When Zr<sub>3</sub>Pd<sub>2</sub>Zn (space group P4mm) is calculated with r2SCAN meta-GGA, the unscreened Drude ħω_p is 3.09 eV, the lowest principal unscreened plasma frequency is 2.43 eV, the lowest plasmon energy is 11.94 eV, the plasmonic figure of merit −ε′/ε″ at 633 nm is 0.04, the percentage of solar radiation absorbed by an opaque slab is 41 % and the visible light transmittance of a 10 nm film is 22 %.
We ran r2SCAN meta-GGA on Mn<sub>3</sub>CuAl<sub>4</sub> (space group P4/mmm) and found that its worst-axis ρ<sub>0λ</sub> is 19.6 ×10⁻¹⁶ Ω m².
When Cs<sub>3</sub>I<sub>2</sub>Cl (space group P-3m1) is calculated with r2SCAN+rVV10, the average electron effective mass is 0.38 m_0.
We ran r2SCAN meta-GGA on Y<sub>2</sub>NbRh<sub>5</sub>Zn<sub>2</sub> (space group P4/mbm) and found that its bare plasma frequency ω<sub>pl</sub> is 3.17 eV, its Fermi velocity v<sub>F</sub> (rms) is 4.16 ×10⁵ m/s, its ρ<sub>0λ</sub> product is 22.6 ×10⁻¹⁶ Ω m², its ħω_p,min is 2.48 eV, its highest plasma frequency ω<sub>p</sub> in any direction is 4.22 eV and its figure of merit ρλ along the optimal transport axis is 12.8 ×10⁻¹⁶ Ω m².